First-principles data

- initially bare GaAs(110), after adsorbing 1.5 H per nm², 1.35 nm² cell: r2SCAN+rVV10 (remark: from a provisional projection) mean ICOHP of the intact As–Ga back bonds before modification, for surface As bonded to 1 H of the added atoms -5.25 eV, ⟨ICOHP⟩ of intact As–Ga backbonds, after modification, surface As with 1 added H -4.75 eV